Simulation summary

crystal; case; theory; remark; Si 2p BE shift (zero at the mean line inside defect-free Si) [eV]; initial-state Si 2p CLS vs. the mean line of the defect-free Si interior [eV]; final-state contribution to the Si 2p core-level shift relative to the mean line inside defect-free Si [eV]
SiO₂/Si(110); "Si atom (bonded to 2 O at 1.62 Å and 2 Si at 2.32 to 2.35 Å; bonded to the added O; 1.0 Å into the Si from the interface) at interstitial O (charge 0; 0.3 Å into the Si from the interface) in a stack"; PBEsol ΔSCF on HSE06 geometries; "atoms' shifts narrowly missed their lab check; one small model of the interface; the frozen core made Si's shifts 12% too large in test molecules"; 1.23; 0.48; 0.75